Simulation summary

Crystal & Symmetry & Case & Functional & Result \\
\hline
tetragonal CuAgCoTi & P4mm & at p = 2 GPa & OFR2 & volume 13.4 Å³/atom \\
rhombohedral diyttrium triselenide & R-3c & keeping the Sc$_{2}$Se$_{3}$ lattice & DD-r2SCANH+SOC & calculated smallest direct gap 3.017 eV \\